Simulation summary

PET-MAD-S 1.6 (machine-learned potential) gives NbVAl2 (I4/mmm) a mean atomic volume of 15.4 Å3/atom. r2SCAN+rVV10 gives VSSe (P3m1) a magnetization M of 0.32 μB/atom.